First-principles data

Q: What does HSE06-D3(BJ)//r²SCAN+rVV10 give for tricarbonyl(trimethylenemethane)ruthenium adsorbed on a full inhibitor layer of 1,3-dimethylimidazol-2-ylidene (bound by IMe + H* → C5H9N2*; 0.7 per nm²) on methylated a-SiO2 slab modeling SiOCH, bearing 2.8 Si-CH3 groups and 1.4 OH groups per nm² (supercell area of 1.45 nm²) (remark: not checked against measurements; one patch of a glass that a learned potential made; the slab may have a lower form)?
A: The adsorption energy for molecular (undissociated) adsorption, negative if favourable is -0.58 eV.